First-principles data

Compound	Symmetry	System	Method	Result	experiment
monoclinic Cs$_3$RhF$_6$	C2/m, #12	-	DFT-r2SCAN	formation energy -2.61 eV per atom	-
tetragonal TiMoSn$_4$	I4/mcm, #140	-	DFT-r2SCAN	net magnetic moment 0.00 μB per atom	-
spinel Mn$_2$CrO$_4$	Fd-3m, #227	-	r2SCAN+rVV10	volume 10.9 Å³ per atom	-
orthorhombic LaMoN$_3$	Cmc2$_1$, #36	-	r2SCAN+D4	formation energy -1.16 eV per atom	-
brownmillerite tetracalcium aluminoferrite	-	-	r2SCAN+U	largest altermagnetic splitting 0.05 eV; mean altermagnetic splitting 0.010 eV; lead of the best altermagnetic order over the best other 3.2 meV per magnetic atom	-
Li2WS4	I-4	-	a learned potential, which relaxed it where DFT didn't	volume, as a learned potential alone relaxes it 22.19 Å³ per atom; formation energy, as a learned potential alone relaxes it -0.876 eV per atom; energy above rivals, as a learned potential alone relaxes it 173 meV per atom	-
orthorhombic antimony trioxide	Cmc2$_1$, #36	nonmagnetic calculation	r2SCAN+rVV10	density 5.63 g/cm³; cohesive energy 4.26 eV/atom	Sb2O3 (phase not stated): density = 5.5 g/cm³, cohesive energy = 4.14 eV per atom (heats of formation)
rhombohedral LuAlN$_2$	R-3m, #166	-	HSEsol	calculated band gap 1.61 eV	-
orthorhombic OsTa$_5$Se$_3$	Pmmn, #59	-	r2SCAN+rVV10	net magnetic moment 0.00 μB per atom	-
Ba4Al5Si3	P-6m2	-	DFT-r2SCAN	calculated band gap 0.00 eV	-
monoclinic vanadium(III) bromide	C2/c, #15	-	DFT-HSE06	largest atomic moment 1.79 μB; magnetisation 0.00 T	-
orthorhombic Cs$_2$HfSe$_3$	Cmcm, #63	-	DFT-r2SCAN	volume 37.6 Å³ per atom	-
hexagonal Na$_2$Nb$_3$O$_6$	P-62m, #189	-	DFT-r2SCAN	volume 12.3 Å³ per atom	-
orthorhombic InAlCl$_4$	Pnna, #52	-	r2SCAN+rVV10	net magnetic moment 0.00 μB per atom	-
monoclinic FeCrO$_2$(OH)$_2$	P2$_1$, #4	-	a test of r2SCAN+U's magnetic order (no splitting calculated)	mean altermagnetic splitting in HSE06 0.000 eV	-
LaCu4Mn3O12	R-3	-	DFT-PBE	calculated band gap 0.00 eV	-